{"formula": "zinc-blende GaAs", "case": "manganese interstitial (Mn(i)), defect charge +2, spin moment 5 μB, concentration 1·10²⁰ cm⁻³, neglecting scattering by free electrons and holes", "xc": "HSE06 (partly with r2SCAN force constants) + T-matrix and Boltzmann transport", "remark": "the same calculation in r2SCAN missed its lab check on dopants that give free carriers; the defect's scattering is probably a little low; leaves out scattering by the defect's spin or reorientation", "average phonon-defect relaxation rate 1/τ at 0.5 THz, force-constant change only [ns⁻¹]": 0.0040, "average phonon-defect relaxation rate 1/τ at 1 THz, force-constant change only [ns⁻¹]": 0.088, "average phonon-defect relaxation rate 1/τ at 1.5 THz, force-constant change only [ns⁻¹]": 0.98, "average phonon-defect relaxation rate 1/τ at 2 THz, force-constant change only [ns⁻¹]": 20, "average phonon-defect relaxation rate 1/τ at 3 THz, force-constant change only [ns⁻¹]": 42, "average phonon-defect relaxation rate 1/τ at 4 THz, force-constant change only [ns⁻¹]": 49}
{"formula": "ZnInGaO4", "sg": "R3m", "case": "antimony-for-zinc substitution (SbZn), ordered structure, charge state +2, 1 unpaired electron, free-carrier scattering neglected, defect concentration 1 × 10²⁰ cm⁻³", "xc": "HSE06 (partly with r2SCAN force constants) + T-matrix and Boltzmann transport", "remark": "the same calculation in r2SCAN missed its lab check on dopants that give free carriers; the defect's scattering is probably a little low; leaves out scattering by the defect's spin or reorientation; the real, disordered material conducts heat much less well", "average phonon-defect relaxation rate 1/τ at 0.5 THz, force-constant change only [ns⁻¹]": 0.56, "average phonon-defect relaxation rate 1/τ at 1 THz, force-constant change only [ns⁻¹]": 16, "average phonon-defect relaxation rate 1/τ at 1.5 THz, force-constant change only [ns⁻¹]": 220, "average phonon-defect relaxation rate 1/τ at 2 THz, force-constant change only [ns⁻¹]": 240, "average phonon-defect relaxation rate 1/τ at 3 THz, force-constant change only [ns⁻¹]": 68, "average phonon-defect relaxation rate 1/τ at 4 THz, force-constant change only [ns⁻¹]": 63}
{"formula": "beta-Ga2O3", "case": "cadmium-for-gallium substitution (CdGa), octahedral Ga position, defect charge -1, N_defect = 1 x 10^20 cm^-3, carrier scattering of phonons omitted", "xc": "r2SCAN + T-matrix and Boltzmann transport", "remark": "this method missed its lab check on dopants that give free carriers; the defect's scattering is probably a little low", "average phonon-defect relaxation rate 1/τ at 1.5 THz, force-constant change only [ns⁻¹]": 1.1, "average phonon-defect relaxation rate 1/τ at 2 THz, force-constant change only [ns⁻¹]": 5.0, "average phonon-defect relaxation rate 1/τ at 3 THz, force-constant change only [ns⁻¹]": 65, "average phonon-defect relaxation rate 1/τ at 4 THz, force-constant change only [ns⁻¹]": 57, "average phonon-defect relaxation rate 1/τ at 6 THz, force-constant change only [ns⁻¹]": 52}
{"formula": "wurtzite ZnO", "sg": "P63mc", "case": "C on O's site, charge +3, 1 unpaired electron, C relaxed off the site, like an interstitial beside a vacancy, no free-carrier scattering, 1e20 defects/cm³", "xc": "HSE06 (partly with r2SCAN force constants) + T-matrix and Boltzmann transport", "remark": "the same calculation in r2SCAN missed its lab check on dopants that give free carriers; the defect's scattering is probably a little low; leaves out scattering by the defect's spin or reorientation; rough, as an atom is too loosely held to be harmonic", "average phonon-defect relaxation rate 1/τ at 1.5 THz, force-constant change only [ns⁻¹]": 140, "average phonon-defect relaxation rate 1/τ at 2 THz, force-constant change only [ns⁻¹]": 100, "average phonon-defect relaxation rate 1/τ at 3 THz, force-constant change only [ns⁻¹]": 150, "average phonon-defect relaxation rate 1/τ at 4 THz, force-constant change only [ns⁻¹]": 140}